DFT results

Q: What does DLPNO-CCSD(T)/CBS//B3LYP-D4 plus ωB97M-V/SMD solvation give for the aqueous cleavage of the Si-H bond of Si(SiH3)(CH3)(OH)-H (a cluster model of silicon with carbon) by water (3 further explicit waters, in pure water, associative path) (remark: this method missed its lab check)?
A: The Gibbs energy barrier at 25 °C (largest rise from the reactants or any minimum reached first) is 133.8 kJ/mol and the log10 of the Eyring rate per bond in s⁻¹ (25 °C, in pure water) is -10.6.

Q: What does HSE06-D3(BJ)//r²SCAN+rVV10 give for the etch step *In + *OH + HF(g) + H2O(g) → *In-F + H2O(g) + H2O(g) (HF turning OH into H2O, with H2O as the proton's relay, with its F going to In) on amorphous InGaZnO4 with 6.9 OH per nm² (1.16 nm² cell) (remark: not checked against measurements; a barrierless path may exist; a higher saddle may lie on the way; one patch of a glass that a learned potential made; the saddle covers only a later part of the step; the saddle covers only part of the step; the surface is metastable, as it has a lower form)?
A: The reverse barrier (from the adsorbed products) is 0.13 eV.